| Compound | Symmetry | Functional | Calculated band gap [eV] |
|---|---|---|---|
| rhombohedral SrScZn17 | #160 | r2SCAN meta-GGA | 0.0 |
| cubic Ba2PdPuO6 | #225 | HSE06 hybrid DFT | 0.8 |